DFT results

Task: estimate the DFT-r2SCAN result for BaPt2Ge2 (C2/m).
Answer: heat of formation -0.8 eV per atom

Task: estimate the r2SCAN+U result for ZnInVO4 (C2/m).
Answer: heat of formation -2.0 eV per atom